| crystal | space group | case | method | remark | result |
|---|---|---|---|---|---|
| SrZnOsO$_{4}$ | I4mm, tetragonal | - | AM05 | - | DOS near E$_{F}$ (about ±0.2 eV) 0.427 states/eV per atom |
| Na$_{6}$ZnGe$_{2}$ | C2/m, monoclinic | - | r2SCAN meta-GGA | - | volume per atom 25 Å³ per atom |
| TiGeO$_{4}$ | F-43m, cubic | - | DFT-LDA | - | E$_{f}$ -2.5 eV atom⁻¹ |
| NiB | P63/mmc | +3% biaxial strain in the (0001) plane | DFT (PBEsol) | - | DOS near E$_{F}$ (about ±0.2 eV) 0.558 states/eV per atom; mean Fermi velocity ⟨v$_{F}$⟩ 3.680 10⁵ m/s; energy relative to the unstrained structure 13.01 meV per atom; average of the two in-plane principal stresses (tension taken as positive) 8.535 GPa |
| Ca$_{2}$Cr$_{2}$O$_{5}$ | Pbam, orthorhombic | -2% equibiaxial strain in (001) | DFT (PBEsol) | not the ground state | maximum site-projected spin moment 2.148 Bohr magnetons; energy relative to the unstrained structure 4.958 meV per atom; average of the two in-plane principal stresses (tension taken as positive) -3.783 GPa |
| BaPbSn$_{2}$O$_{6}$ | I-42m, tetragonal | -3% equibiaxial strain in (001) | DFT (PBE) | - | volume per atom 14 Å³ per atom |
| Li$_{3}$SnC$_{2}$ | Imm2, orthorhombic | under 2 GPa | DFT (PBE) | - | volume per atom 16 Å³ per atom |
| WReS$_{2}$Se$_{2}$ | P3m1, trigonal | - | DFT (PBE) | doubtful: it includes the strain energy of another functional's geometry | E$_{f}$ -0.4 eV atom⁻¹ |
| PNbS$_{4}$ | I-4, tetragonal | -1% equibiaxial strain in (001) | DFT (PBEsol) | - | cell parameter a 5.532 angstrom; length of lattice vector c 9.558 angstrom; density 2.862 g cm⁻³; mean nearest-neighbour distance 2.165 angstrom; shortest P–neighbor distance in the first coordination shell 2.136 angstrom; longest P bond length in the first coordination shell 2.136 angstrom |
| CsBa2Br5 | I4/mcm | - | r2SCAN meta-GGA | doubtful: it includes the strain energy of another functional's geometry | E$_{f}$ -2.5 eV atom⁻¹ |
| phenacite-type germanium nitride | - | initial space group P63/m | r2SCAN+rVV10 | - | volume per atom 13 Å³ per atom |
| alpha-tungsten | - | (001) plane strained biaxially by -4.5%, remaining dimensions unchanged | WC | - | DOS near E$_{F}$ (about ±0.2 eV) 0.473 states/eV per atom; mean Fermi velocity ⟨v$_{F}$⟩ 8.868 10⁵ m/s |